DFT results

| Formula | Symmetry | Case | Functional | Remark | Result |
|---|---|---|---|---|---|
| tetragonal tungsten silicide | - | C_i^{0}, 27-atom host supercell | DFT (r2SCAN) | - | electronic density of states near the Fermi level (within about 0.4 eV) 0.134 states/eV per atom |
| monoclinic Cu2MnNiAs2 | P2_1/m | Sb_As (9-fold site), Sb doping level: 12.5% | DFT-PBE | - | electronic density of states near the Fermi level (within about 0.4 eV) 0.496 states/eV per atom; spin polarisation of the electronic states near the Fermi level 1.98 %; total magnetization of the cell 13.68 Bohr magnetons; maximum local spin moment 3.488 Bohr magnetons |
| rhombohedral Zr2Ti2C3N | R3m | - | revTPSS | - | electronic density of states near the Fermi level (within about 0.4 eV) 0.205 states/eV per atom |
| cubic germanium | Ia-3 | Al_Ge, substituted fraction x = 1/32 | DFT-PBEsol | - | electronic density of states near the Fermi level (within about 0.4 eV) 0.186 states/eV per atom |
| tetragonal ordered Sr0.5Ca0.5 | P4/mmm | - | DFT-PBEsol | - | electronic density of states near the Fermi level (within about 0.4 eV) 1.249 states/eV per atom |
| trigonal ordered TiS1.5Se0.5 | P3m1 | S_Se^{0}, 24-atom host supercell | optB86b-vdW | doubtful: the average over energy may be far from the value at the Fermi level itself, and can even change the other way | electronic density of states near the Fermi level (within about 0.4 eV) 0.395 states/eV per atom |
| trigonal NbMo2 | P-3m1 | - | DFT (r2SCAN) | - | electronic density of states near the Fermi level (within about 0.4 eV) 0.538 states/eV per atom |
| Heusler Ni2MnSn | Fm-3m | Mg substituting for Mn, 12.5% Mg | optB88-vdW | - | electronic density of states near the Fermi level (within about 0.4 eV) 0.625 states/eV per atom; spin polarisation of the electronic states near the Fermi level -22.27 %; total magnetization of the cell 26.71 Bohr magnetons; maximum local spin moment 3.438 Bohr magnetons |
| C15 MgZn2 | - | Hf_Mg, substituted fraction x = 1/8 | PW91 | - | electronic density of states near the Fermi level (within about 0.4 eV) 0.313 states/eV per atom |
| Li15Si4 | I-43d | neutral Si interstitial, 38-atom cell | DFT-PBEsol | - | electronic density of states near the Fermi level (within about 0.4 eV) 0.160 states/eV per atom |
| tetragonal CaCuO2 | P4/mmm | Sr_Ca, substituted fraction x = 1/8 | DFT-PBE | - | electronic density of states near the Fermi level (within about 0.4 eV) 0.184 states/eV per atom |
| orthorhombic Ta2NbWMo2 | Cmm2 | Hf_Nb, substituted fraction x = 1/4 | DFT-PBEsol | - | electronic density of states near the Fermi level (within about 0.4 eV) 0.737 states/eV per atom |
| tetragonal Fe2Co3Ni3 | P-4m2 | - | DFT (r2SCAN) | - | electronic density of states near the Fermi level (within about 0.4 eV) 0.667 states/eV per atom; spin polarisation of the electronic states near the Fermi level -58.19 %; maximum local spin moment 3.011 Bohr magnetons |
| alpha-SnO | P4/nmm | neutral H interstitial, under -0.75% of biaxial strain in the (001) plane, 32-atom cell | PBE+D3(BJ) | - | electronic density of states near the Fermi level (within about 0.4 eV) 0.075 states/eV per atom |
| VSi5C6 | P-4m2 | - | DFT (LDA) | - | electronic density of states near the Fermi level (within about 0.4 eV) 0.203 states/eV per atom |
| monoclinic PdNi | C2/m | Ag_Ni, Ag doping level: 12.5% | PBE+rVV10L | - | electronic density of states near the Fermi level (within about 0.4 eV) 1.375 states/eV per atom; spin polarisation of the electronic states near the Fermi level -57.93 %; total magnetization of the cell 7.234 Bohr magnetons; maximum local spin moment 0.802 Bohr magnetons |
| tetragonal NbSi2C3 | I-4m2 | Ta_Nb, substituted fraction x = 1/5 | SCAN | - | electronic density of states near the Fermi level (within about 0.4 eV) 0.364 states/eV per atom |
| monoclinic Ge5C3 | Cm | - | DFT-PBEsol | - | electronic density of states near the Fermi level (within about 0.4 eV) 0.129 states/eV per atom |
| trigonal Si6Ge5Sn | P3m1 | - | DFT (r2SCAN) | - | electronic density of states near the Fermi level (within about 0.4 eV) 0.059 states/eV per atom |
| tetragonal molybdenum monoarsenide | I4_1md | P_As, doped with 25% phosphorus and biaxially strained by +0.5% in the (001) plane | WC | - | electronic density of states near the Fermi level (within about 0.4 eV) 0.646 states/eV per atom |
| InGa2BP4 | P3m1 | Pb substituting for In, 1 in 4 | DFT-PBE | doubtful | electronic density of states near the Fermi level (within about 0.4 eV) 0.123 states/eV per atom |
| cubic TaWMoRu | F-43m | - | optB88-vdW | - | electronic density of states near the Fermi level (within about 0.4 eV) 0.757 states/eV per atom |
| NbW2S4Se2 | Cm | I substituting for S (site 3 of 4), 1 in 12 | PBE+D3(BJ) | - | electronic density of states near the Fermi level (within about 0.4 eV) 0.237 states/eV per atom |
| Au5Sb | R32 | - | LAK | doubtful | electronic density of states near the Fermi level (within about 0.4 eV) 0.277 states/eV per atom |
| hexagonal tungsten monocarbide | - | Hf_W, substituted fraction x = 1/18 | DFT-PBE | - | electronic density of states near the Fermi level (within about 0.4 eV) 0.234 states/eV per atom |
| trigonal Pb3C2Ge | P3m1 | - | revPBE+D3(BJ) | - | electronic density of states near the Fermi level (within about 0.4 eV) 0.207 states/eV per atom |
| monoclinic Ta3Nb3C2N4 | Pm | O_N (site 4 of 4), O doping level: 8.33% | DFT-PBE | - | electronic density of states near the Fermi level (within about 0.4 eV) 0.207 states/eV per atom |
| monoclinic Si4GeC | Pm | Sb_Si (site 7 of 8), substituted fraction x = 1/24 | GFN1-xTB (tight binding) | - | electronic density of states near the Fermi level (within about 0.4 eV) 0.250 states/eV per atom |
| MoN | P63/mmc | neutral Mo vacancy (site 1 of 2), 32-atom cell | DFT-PBE | - | electronic density of states near the Fermi level (within about 0.4 eV) 0.398 states/eV per atom |
| trigonal PdTeSe | P3m1 | Te_Pd^{0}, 27-atom host supercell | DFT (r2SCAN) | - | electronic density of states near the Fermi level (within about 0.4 eV) 0.399 states/eV per atom |
| trigonal ordered W0.5Mo0.5Al5 | P312 | Si_Al (site 2 of 5), substituted fraction x = 1/30 | DFT-PBEsol | - | electronic density of states near the Fermi level (within about 0.4 eV) 0.203 states/eV per atom |
| rhombohedral CrNbC2 | R-3m | O_i^{0}, 28-atom host supercell | DFT-PBE | - | electronic density of states near the Fermi level (within about 0.4 eV) 0.522 states/eV per atom; spin polarisation of the electronic states near the Fermi level 25.43 %; total magnetization of the cell 9.702 Bohr magnetons; maximum local spin moment 1.641 Bohr magnetons |